First-principles data

Calculations on a free-standing 0.61 nm thick (001) film of AlTi (P4/mmm) (indices of the four-atom cell, 3 atomic layers, both faces Al-terminated, 300 K, current along [1-10]) with RPBE on rescaled r2SCAN geometries (remark: not checked against measurements) yield a ballistic conductance per width G/W at -0.2 eV relative to the Fermi level of 5.05 G₀/nm, a ballistic conductance per width G/W at -0.1 eV relative to the Fermi level of 3.88 G₀/nm, a ballistic conductance per width G/W at +0.1 eV relative to the Fermi level of 2.89 G₀/nm and a ballistic conductance per width G/W at +0.2 eV relative to the Fermi level of 3.94 G₀/nm. With GGA-PBEsol, we obtain for one W adatom on W(110) with substitutional Sb at x = 0.25 in the first atomic layer (remark: the same calculation in r2SCAN+rVV10 missed its lab check on metal adatoms; the adatom is metastable, as it's lower once it enters or rearranges the surface; the adatom is partly embedded, or the surface buckles under it; the added element's arrangement is assumed) an adsorption energy referenced to the isolated gas-phase atom (negative if bound) of -6.493 eV. With LDA on r2SCAN+rVV10 geometries, we obtain for a free-standing (-101) slab of monoclinic (P21/c) ZrO2 with 8 cation layers (adsorbate density 5 H2O/35 Å² on each face) (remark: not checked against measurements; some molecules are loosely bound and turn easily; sensitive to the arrangement of H) an absolute vacuum-level difference between the two surfaces of 0.00 eV. Calculations on a Pca2_1 HfO2 (111) slab in vacuum (5 cation layers) (polar along c, each face carrying 2 H2O per 45 Å² surface cell) with r2SCAN+rVV10 (remark: not checked against measurements) yield an average M–OH distance for OH bridging 2 metal centers on the P− side of 2.12 Å and an average Bader charge of OH coordinated to 2 cations on the negatively polarized surface of -0.67 e. With r2SCAN ΔSCF on r2SCAN+rVV10 geometries, we obtain for a C atom (in C8H19N2OW; bonded to 3 H and C; one of 6 alike) of the adsorbed product of the step O-W(NtBu)2(NMe2)* + H2O → O-W(NtBu)2(OH)* + HNMe2 (earlier: W(NtBu)2(NMe2)2 binds at O-H and loses NMe2 as HNMe2) on α-cristobalite SiO2(101) surface with 4.9 single silanol groups per nm² (coverage 0.61 × 10¹⁴ cm⁻²) (remark: not checked against measurements; the product may have lower forms) a core-level C 1s binding-energy shift (relative to C bonded to 3 H and C in gaseous W(NtBu)2(NMe2)2) of 0.07 eV, an initial-state part of the C 1s shift (relative to C bonded to 3 H and C in gaseous W(NtBu)2(NMe2)2) of 0.47 eV and a final-state (screening) part of the C 1s shift (relative to C bonded to 3 H and C in gaseous W(NtBu)2(NMe2)2) of -0.40 eV. With ωB97M-V//r2SCAN+rVV10, we obtain for a full inhibitor layer of (3-aminopropyl)triethoxysilane (bound by APTES + OH* → SiC9H22NO3* + H2O) on amorphous Al2O3 with 7.2 OH per nm² (1.11 nm² cell, 2.7 molecules per nm²) (remark: r2SCAN+rVV10 missed its lab check on layers' densities and losses; another form of the layer is likelier; one patch of a glass that a learned potential made; some protons have moved; the full layer is unfavourable at 200 °C and 100 Pa; the slab has a lower form) a reaction energy per molecule, averaged over the layer of -0.61 eV and a reaction energy for refilling the vacancy left by the most weakly bound molecule of -0.40 eV. With LAK on r2SCAN geometries, we obtain for an O atom (neighbours Zn at 1.89 Å (which has 4 O), Zn at 2.02 Å (4 O), In at 2.15 Å (5 O), In at 2.17 Å (6 O); 2.45 Å from the defect) at interstitial H (charge 0; as H on metal; nearest metals Zn at 1.7 Å, Zn at 2.3 Å, Zn at 2.9 Å, Ga at 3.1 Å and In at 3.4 Å) in reduced-density amorphous InGaZnO4 (ρ = 5.24 g cm⁻³) (remark: a learned potential made the glass; this form is never the stable one in HSE06) a l = 0 component of the spin population in the atom's PAW augmentation sphere of 0.006 electrons and a p-orbital spin population in the atom's PAW sphere of 0.070 electrons. With r2SCAN+rVV10, we obtain for the band of the skeletal bend at N bonded to two C and two Ru (mixed with the skeletal bend at Ru bonded to N and 9 Ru; the 3rd highest in wavenumber of 3 such; one mode per cell) at the reacting site before the step NMe2* + H* → HNMe2 (earlier: HNMe2 dissociates at a bond to H) on clean (0001) surface of ruthenium (cell area 1.0 nm²) a band composition (share of the assigned motion) of 48 %. Calculations on one Zn atom on free-standing monolayer GaS with one S vacancy in the upper face with HSE06+rVV10 on r2SCAN+rVV10 geometries (remark: the same calculation in r2SCAN+rVV10 missed its lab check; may not be converged; a lower state that displaces an atom of the sheet isn't counted) yield a binding energy at the most stable site, relative to the free atom (positive = bound) of 0.65 eV and a ΔE_min (ref. adatom on pristine sheet) of -0.51 eV. With ωB97M-V//PBE0-D3(BJ), we obtain for gaseous In(NMe2) a spin multiplicity 2S+1 of the electronic ground state of 1. With RPBE//rev-vdW-DF2, we obtain for the reaction Mo(C2H5)Cl3* → Mo(C2H4)Cl3* + H* on Mo(110) (remark: this method puts whole depositions too far uphill; a bond is so stretched that an adsorbate may be little more than its pieces) a reaction energy with each species adsorbed separately of -0.49 eV. Calculations on the gas-phase reaction VBr → V + Br with a collision-limit estimate on ωB97M-V//PBE0-D3(BJ) (remark: not checked against measurements; a ground state's spin is unsure) yield a log10(k∞,max/s⁻¹) at 200 °C of -24.1, a log10(k∞,max/s⁻¹) at 300 °C of -17.3 and a log10(k∞,max/s⁻¹) at 400 °C of -12.6. Calculations on ZrSi2 (Cmcm) (Zr excess of 0.2 at.%) with r2SCAN + dilute-defect thermodynamics (remark: this method missed its lab check on diffusion in compounds; a lower path may exist) yield a total effective activation energy Qb for diffusion parallel to the b axis by the Si antisite/vacancy defect pair at 300 °C, sum of formation and migration terms of 13.21 eV, a total effective activation energy Qb for diffusion parallel to the b axis by the Zr antisite/vacancy defect pair at 300 °C, sum of formation and migration terms of 2.51 eV and an apparent activation energy for b-axis diffusion at 300 °C, Zr interstitial mechanism, formation plus migration of 8.38 eV. With HSE06 on r2SCAN geometries, we obtain for an In atom (bonded to 5 O; 3.83 Å from the defect) at interstitial H (charge -1; as H on metal; nearest metals In at 1.7 Å, Zn at 2.3 Å, Ga at 3.0 Å, In at 3.4 Å and In at 3.4 Å) in amorphous indium gallium zinc oxide with an atomic ratio of In:Ga:Zn = 2:1:1 (remark: such values missed their lab check, which had only other elements; a learned potential made the glass; usually not the lowest form at this charge) a quadrupole coupling constant C_Q of ¹¹⁵In of 151 MHz. With DD-r2SCAN, we obtain for interstitial Cl in diamond cubic Si (Fd-3m) (in the lowest form on its migration path) (remark: the same calculation in r2SCAN missed its lab check) a lowest diagonal component of the elastic dipole tensor in its principal axes, for charge state +1 and a Fermi level at the valence band edge (positive if it swells the crystal) of 5.1 eV, an elastic dipole tensor, middle principal component, q = +1, EF at VBM, positive if the defect expands the lattice of 6.4 eV and a P1 in the +1 charge state for EF = Ev (elastic dipole principal values ordered P1 ≥ P2 ≥ P3, positive for dilatation of the crystal) of 27.2 eV. Calculations on a surface Cu atom (bonded to 9 Cu, and to O of the adsorbate; 0.1 Å above the adsorbate-free surface's top heavy atom; one of 2 alike) beside reacted SO2Cl2 (split into O2S (on Cu) and 2 × Cl (on Cu)) on bare Cu(111) (coverage 1.14 per nm²) with PBEsol ΔSCF on r2SCAN+rVV10 geometries (remark: its lab check passed, but had no case like this; other products may be lower) yield a BE(Cu 2p3/2) relative to the Fermi edge with single-line experimental calibration of 932.55 eV and a Cu 2p3/2 CLS relative to the substrate component of -0.26 eV. With r2SCAN+rVV10//rev-vdW-DF2, we obtain for adsorbed SiFI3 on Si-terminated C54-TiSi2(111) (remark: the same calculation in rev-vdW-DF2 missed its lab check on binding energies) a harmonic ΔG_ads at 200 °C, 10 Pa of 0.72 eV, a harmonic ΔG_ads at 300 °C, 10 Pa of 0.98 eV and a harmonic ΔG_ads at 400 °C, 10 Pa of 1.24 eV. With LAK on r2SCAN+rVV10 geometries, we obtain for 2H-MoS2 (P63/mmc) with a substitutional P_S density of 3.7×10²⁰ cm⁻³ (1% of the S sublattice) (layered bulk, neutral dopants in a periodic supercell, undoped r2SCAN+rVV10 lattice parameters, without SOC) (remark: the same calculation in HSE06 missed its lab check) a calculated doping-induced band gap change between the host-like band edges of -0.038 eV. Calculations on the reaction Ti(N(CH3)2)Cp(NH)* → Ti(N(CH3)2)(Cp)* + NH* on N/Ti-terminated TiN(100) with rev-vdW-DF2 yield a Ti-N bond length in the transition state (breaking bond) of 3.55 Å, a ν_imag of the transition state (magnitude, slab frozen) of 100 1/cm, a net charge on the adsorbate at the saddle point (Bader partitioning) of -0.70 e and a zero-point energy correction to the forward activation energy of -0.07 eV. With r2SCAN+rVV10, we obtain for Ti_3 on clean TiC(100) (most stable configuration found, no reaction with the surface) (remark: this method missed its lab check) an energy per atom to break the cluster up completely into isolated adatoms on the surface of 0.29 eV, a dissociation energy for loss of one atom as an isolated adatom of 0.62 eV, a ΔE per atom relative to bulk metal of 0.81 eV and an average binding energy per atom of the supported cluster, free-atom reference (positive = bound) of 4.07 eV. With RPBE, we obtain for Ta (Im-3m) (relaxed [100] tensile loading at a fixed hydrostatic pressure of 8 GPa, with the pressurized crystal as the stress and strain reference) a true stress at 1% tensile strain of 1.48 GPa, a true stress at 2.5% tensile strain of 3.69 GPa, a true stress at 5% tensile strain of 6.97 GPa, a true stress at 7.5% tensile strain of 9.44 GPa, a true stress at 10% tensile strain of 11.6 GPa and a true stress at 12.5% tensile strain of 13.3 GPa. Calculations on Ta(NtBu)(NEt2)3 adsorbed on amorphous Si3N4 with 4.3 NH2 and 4.3 NH per nm² (undissociated, 0.43 molecules/nm²) with r2SCAN+rVV10 (remark: one small patch, and a learned potential made the glass; the surface is metastable, as it has a lower form) yield a net charge of the adsorbed species by Bader partitioning of -0.01 e and a vacuum energy level shift on adsorption of -0.05 eV. With r2SCAN+rVV10, we obtain for an isolated TiO2(112) slab of 4 cation layers cleaved from bulk anatase (I41/amd) (clean surface) (remark: not checked against measurements) a surface stress component parallel to the 5.34 Å lattice vector (positive = tensile) of -1.41 N/m, a surface stress perpendicular to the 5.34 Å cell edge (tensile positive) of -0.04 N/m and a magnitude of the surface shear stress along the 5.34 Å cell edge of 0.00 N/m. With scalar-relativistic Hartree-Fock, we obtain for a pair of neutral Mg and V atoms in vacuum (lowest-energy state found, with respect to the isolated atoms) (remark: not checked against measurements) an interatomic potential at 0.45 Å of 825.7 eV, an interatomic potential at 0.5 Å of 603.9 eV, an interatomic potential at 0.6 Å of 349.9 eV, an interatomic potential at 0.7 Å of 223.7 eV, an interatomic potential at 0.8 Å of 153.1 eV and an interatomic potential at 0.9 Å of 102.5 eV.